Computed values

With DFT (LDA), we obtain for Pb substituting for In (next to 2 As and 2 P) in In2Ga4PAs5 (space group Cm) (1 in 6) (remark: doubtful: it includes the strain energy of another functional's geometry) a ΔE_sub of 1.40 eV.

Calculations on As substituting for Si (site 2 of 4) in SnSi4 (space group C2/c) (1 in 24) with DFT-HSE06 (remark: doubtful) yield a ΔE_sub of 0.38 eV.

With DFT-r2SCAN, we obtain for Bi on the Cd site (Bi_{Cd}) in MgCdSi2P4 (space group I-4) (1 in 4) a ΔE_sub of 2.61 eV.

Calculations on Sn on the Zr site (Sn_{Zr}) in ZrTi2TaN4 (space group P2/m) (1 in 4) with r²SCAN+SOC yield a ΔE_sub of 6.51 eV.

Calculations on Si on the Ti site (Si_{Ti}) in Ti3InN (space group Pm-3m) (1 in 24) with DFT-r2SCAN yield a ΔE_sub of 2.58 eV.

With DFT-PBEsol, we obtain for Zn substituting for Ti (6-fold site) in Ti3C2Si (space group P63/mmc) (1 in 24) a ΔE_sub of 5.36 eV.

With DFT-r2SCAN, we obtain for Mo on the Nb site (Mo_{Nb}) in MAX-phase niobium gallium carbide (1 in 16) a ΔE_sub of 0.93 eV.

Calculations on Os on the Fe site (Os_{Fe}) in BaFeAl3 (space group Pm-3m) (1 in 7) with PET-OMat-S (machine-learned potential) yield a ΔE_sub of -0.75 eV.

With DFT-HSE06, we obtain for Pt on the Mo site (Pt_{Mo}) in MAX-phase Mo2GaC (1 in 16) a ΔE_sub of 0.67 eV.

With BEEF-vdW, we obtain for Cl on the Se site (Cl_{Se}) in ordered ScSe0.2S0.8 (space group R-3m) (1 in 4) (remark: doubtful: it includes the strain energy of another functional's geometry) a ΔE_sub of 0.47 eV.

With PET-MAD-S 1.6 (machine-learned potential), we obtain for Mo on the Ti site (Mo_{Ti}) in ZrTiTa2N4 (space group Pmm2) (1 in 4) a ΔE_sub of 3.22 eV.

Calculations on Mg on the In site (Mg_{In}) in LaAuZn2In (space group I-4m2) (1 in 5) with DFT-PBEsol yield a ΔE_sub of 0.29 eV.